formula & space group & method & E(VB) − E(VB−1) [eV] \\
\hline
Ra2PmSbO6 & Fm-3m & r²SCAN & 0.00 \\
HgZrSe2 & R-3m & r2SCAN+rVV10 & 0.17 \\
Cd$_{2}$ZrF$_{8}$ & I$\bar{4}$2m, #121 & r²SCAN & 0.05 \\
C13H17N3O4 & P-1 & r2SCAN+rVV10 & 0.00 \\
Fr$_{2}$KAt$_{3}$ & P$\bar{3}$m1, #164 & r2SCAN+rVV10 & 0.00 \\
BaAu$_{2}$F$_{12}$ & P$\bar{4}$m2, #115 & r2SCAN+rVV10 & 0.00 \\
Ba$_{2}$MgAl$_{2}$As$_{4}$ & C2/m, #12 & r2SCAN+rVV10 & 1.04 \\
C$_{9}$H$_{10}$N$_{4}$O$_{3}$ & P$\bar{1}$, #2 & r2SCAN+rVV10 & 0.08 \\
C$_{16}$H$_{13}$Br$_{4}$N & P$\bar{1}$, #2 & r2SCAN+rVV10 & 0.00 \\
KIn$_{3}$Cl$_{6}$ & P2$_{1}$/c, #14 & r2SCAN+rVV10 & 0.01 \\
Pr$_{2}$Si$_{2}$O$_{7}$ & P2$_{1}$/c, #14 & r²SCAN & 0.00 \\
C$_{8}$H$_{14}$B$_{2}$F$_{8}$N$_{2}$ & P2$_{1}$/c, #14 & r2SCAN+rVV10 & 0.00 \\